Computed values

| Formula | Case | Theory | Average yttrium–hydroxide bond distance [Å] | Average Y–O distance to the coordinated water molecules [Å] | ⟨nHB⟩ donated to outer-shell waters | Mean number of HOH···solute hydrogen bonds from the outer waters |
|---|---|---|---|---|---|---|
| monocation [Y(OH)2(H2O)5]⁺ in water solution | capped octahedral, singlet | B3LYP-D4/C-PCM with 12 explicit outer waters | 2.253 | 2.421 | 10.5 | 5.5 |